DFT results

CuIn2Bi2 (space group I4mm, no. 107) | DFT-LDA | volume per atom 23.9 Å^3/atom
Ta2GeSi3 (space group Amm2) | PW91 | volume per atom 15.2 Å^3/atom
B4 MgO, (10-10)-plane biaxial strain: +2% | DFT (PBE) | calculated bandgap 3.36 eV; vs measured: unstrained MgO (phase not stated): band gap = 7.8 eV (bulk value, approximate)
EuGaAl3 (space group I-4m2, no. 119), (001)-plane biaxial strain: +1% | DFT (PBEsol) | largest atomic spin magnetic moment 6.543 μB | energy relative to the unstrained structure 1.070 meV atom⁻¹ | mean in-plane stress σ∥ (positive = tensile) 0.900 GPa
TiTa3C4 (space group P3m1, no. 156) | rSCAN | electronic DOS in a window of about ±0.2 eV centered on the Fermi energy 0.456 states/eV per atom
ordered BaAl2As0.5P1.5 (space group P2_1, no. 4) | DFT (PBE) | harmonic mean of the directional hole effective masses 0.628 m₀
ordered AlAs0.2Sb0.8 (space group P4/mmm, no. 123) | DFT-LDA (remark: doubtful) | electronic DOS in a window of about ±0.2 eV centered on the Fermi energy 0.439 states/eV per atom
AlGa2N3 (space group Cmc2_1, no. 36), uniaxial strain ε = +2.4% along [010] | DFT (PBEsol) | energy relative to the unstrained structure 5.736 meV atom⁻¹ | uniaxial stress (tension positive) 7.100 GPa
HfZrO4 (space group Pc), +1.5% uniaxial strain along [001] | DFT (PBEsol) | energy relative to the unstrained structure 1.427 meV atom⁻¹ | uniaxial stress (tension positive) 3.049 GPa
ordered In0.75Ga0.25Te0.5S0.5 (space group P3m1, no. 156) | PBE+D3(BJ) | harmonic mean of the directional hole effective masses 0.229 m₀
delta′-NbN (space group P63/mmc) | RPBE | electronic DOS in a window of about ±0.2 eV centered on the Fermi energy 0.333 states/eV per atom | average electron speed at the Fermi level 4.111 10⁵ m/s | total energy with respect to the WC structure type 159.1 meV atom⁻¹
ordered Mg0.25Cd0.5Zn0.25O (space group P3m1, no. 156) | r2SCAN meta-GGA (remark: doubtful: it includes the strain energy of another functional's geometry) | formation energy per atom -1.65 eV atom⁻¹
BaCaSi4 (space group P-3m1), on the lattice of BaSrSi4 | PET-OMat-S (machine-learned potential) | wavenumber of the lowest-lying optical phonon at the Brillouin zone centre (negative if imaginary) 87.51 cm^-1
Y3Ga8 (space group Immm, no. 71) | r2SCAN meta-GGA | volume per atom 19.9 Å^3/atom
ZrSiO4 (space group P-42_1m, no. 113), at 2.5 GPa | r2SCAN meta-GGA | calculated bandgap 3.22 eV; vs measured: ZrSiO4 (phase not stated) at ambient pressure: band gap = 6.5 eV (approximate)
Cs2Sc2Co2O7 (space group C2/m, no. 12) | PBE+U | largest atomic spin magnetic moment 2.960 μB